Simulation summary

compound & space group & system & theory & remark & result \\
\hline
CuSnO$_{2}$ & P4mm & - & LDA & - & avg. Fermi velocity v$_{F}$ 3.534 10⁵ m/s \\
ordered MnSe$_{0.5}$Te$_{0.5}$ & R$\bar{3}$m & +2.4% shear deformation between [11$\bar{2}$0] and [1$\bar{1}$00] & PET-OMat-S (machine-learned potential) & - & strain energy 0.969 meV atom⁻¹; shearing stress 0.607 GPa \\
ordered Sn$_{0.2}$Si$_{0.8}$ & R3m & under biaxial strain of +1.5% in the (0001) plane & PBEsol & - & V/N 23 Å³/atom \\
ZrS$_{2}$ & - & 2D sheet, +0.75% equibiaxial in-plane strain & PBEsol & - & electron affinity (EA) 5.3 eV \\
CsVWO6 & Imma & - & r²SCAN & - & total magnetic moment per atom 0.0 μB per atom \\
LuYCo4 & F-43m & spins ferromagnetic & PBE & - & DOS near E$_{F}$ (about ±0.2 eV) 1.107 states/eV per atom; DOS spin polarization near E$_{F}$ -66.21 %; maximum spin magnetic moment on a single atom 1.118 Bohr magnetons \\
Al$_{6}$P$_{3}$As$_{2}$Sb & C2 & - & PBE+D3(BJ) & - & calculated minimum direct band gap 1.154 eV \\
Co2Ni2SiGe3 & Pm & -1% uniaxial strain along [010] & PBEsol & - & DOS near E$_{F}$ (about ±0.2 eV) 0.390 states/eV per atom; strain energy 0.169 meV atom⁻¹; uniaxial stress σ (positive in tension) -0.476 GPa \\
ZnWO$_{4}$ & F$\bar{4}$3m & - & PBE0@PBE & - & calculated minimum direct band gap 7.462 eV \\
W$_{3}$NbS$_{4}$Te$_{4}$ & Pm & - & LDA & doubtful: it includes the strain energy of another functional's geometry & formation energy from the elements -0.5 eV atom⁻¹ \\
Sr$_{2}$CuCoO$_{6}$ & P4/mmm & - & PBEsol & - & DOS near E$_{F}$ (about ±0.2 eV) 0.651 states/eV per atom; DOS spin polarization near E$_{F}$ -62.45 %; maximum spin magnetic moment on a single atom 1.852 Bohr magnetons \\
BeZnSeTe & P3m1 & -3% biaxial strain in the (0001) plane & PBEsol & - & V/N 21 Å³/atom \\